First-principles data

PBEsol on HSE06 geometries predicts that the N_O–V_O pair in cubic yttrium oxide (Ia-3, no. 206) (charge 0, spin 1/2, about C1 symmetry, nucleus: Y with 4 O at 2.19 to 2.38 Å and 1 N at 2.20 Å, 3.71 Å from the atom with the most spin) (remark: hardly checked against measurements for such a metal; the orbital term is left out, and may be large; the isotropic part lacks core polarization) has an A_iso(⁸⁹Y) of -16.9 MHz and an anisotropic ⁸⁹Y hyperfine parameter b (A∥ = a + 2b) of -3.58 MHz.